| Formula | Space group | Case | Functional | Nearest-neighbour distance dNN of Ru (neighbour: O), charge -3 [Å] | Ruthenium displacement from the lattice site in the -3 charge state [Å] | Nearest-neighbour distance dNN of Ru (neighbour: O), charge -4 [Å] | Ruthenium displacement from the lattice site in the -4 charge state [Å] |
|---|---|---|---|---|---|---|---|
| ZrSiO4 | I41/amd | Ru on Si's site | DD-RSH-CAM | 1.98 | 0.96 | 1.97 | 0.98 |